rev-vdW-DF2 run on H-saturated Si(100)-2×1 (two H per dimer, one on each Si), band of the antisymmetric C-H stretch of CH3 bonded to Si (6 modes per cell) at the reacting site after the step Si-H* + SiMe3(NMe2) → Si-SiMe3* + HNMe2, 1.2 nm² supercell (remark: the product may have lower forms) finished: intensity-weighted band center in the harmonic approximation = 3008 cm⁻¹
r2SCAN+rVV10 run on hydroxylated monoclinic HfO2(-111), with 2.3 terminal OH and 2.3 bridging OH per nm², band of the O-H stretch of hydrogen-bonded OH bonded to two Hf (one mode per cell) at the reacting site after the step OH* + EtSH → SEt* + H2O, 1.3 nm² cell (remark: such values missed their lab check in r2SCAN+rVV10; the product may have lower forms) finished: harmonic frequency = 3254 cm⁻¹, harmonic wavenumber with deuterium substituted for hydrogen = 2372 cm⁻¹
r2SCAN+rVV10 run on OH-terminated amorphous SiO2 (4.1 OH nm⁻²), band of the bend of CH bonded to two C and Hf (mixed with the C-C stretch of CH bonded to two C and Hf; the 3rd highest in wavenumber of 6 such; 2 modes per cell) at the reacting site after the step O-H* + O-Hf(C5H5)(NMe2)2* → (O)2Hf(C5H5)(NMe2)* + HNMe2 (earlier: HfCp(NMe2)3 binds at O-H and loses NMe2 as HNMe2), 1.5 nm² supercell (remark: such values missed their lab check in r2SCAN+rVV10; one small patch, and a learned potential made the glass; the product may have lower forms) finished: intensity-weighted band center in the harmonic approximation = 1088 cm⁻¹
DFT-PBEsol run on hydroxyl-terminated α-Al2O3(0001) (15.3 μ-OH/nm²), band of the O-H stretch of OH bonded to two Al (one mode per cell) at the reacting site before the step O-H* + O-MoF5* → (O)2MoF4* + HF (earlier: MoF6 binds at O-H and loses F as HF), 1.4 nm² supercell (remark: such values missed their lab check in r2SCAN+rVV10) finished: harmonic frequency = 3756 cm⁻¹